Calculated properties

At the level of a mean-field microkinetic model on optB88-vdW//rev-vdW-DF2 (worse than guessing on published processes), thermal ALD of ScSi on Sc/Si-terminated ScSi(010) (axes c < a < b) from Sc(Me-amd)Cp2, then SiHCl3, then H2 (doses: 10 Pa for 2 s then 100 Pa for 10 s then 100 Pa for 10 s, with 5 s purges, Me-amd: N,N'-dimethylacetamidinate) (remark: this model missed its lab check; the model has no silicide that is richer in Si; the precursor already loosens a ligand as it lands; the model has no sink for the precursor's carbon, so any that stays limits growth; some by-products' volatility is assumed; saturation is unsure, as dense layers rebuild the surface; no growth of ScSi, with solid SiC favoured; that may be false, as this functional puts deposition too far uphill) shows a net Sc GPC at 100 °C of 0.00 atoms/nm² and a net Sc GPC at 200 °C of 0.00 atoms/nm².